DFT results

HSE run on InGa5As3Sb3 (Pmm2), neutral Sb vacancy (site 3 of 3), 24-atom cell (remark: doubtful) finished: total spin moment per cell = 0.250 μB, max. atomic spin moment m_s = 0.070 μB
r²SCAN run on AgRh3Ni3Pt2 (Cm) finished: density of states N(E) averaged over approximately E_F ± 0.4 eV = 0.997 states/eV per atom, spin polarisation near the Fermi level = -42.67 %, max. atomic spin moment m_s = 1.104 μB, excess enthalpy over a mechanical mixture of Fmm2 AgRh3Pt5 and Fmm2 AgRh3Ni5 = -33.60 meV per atom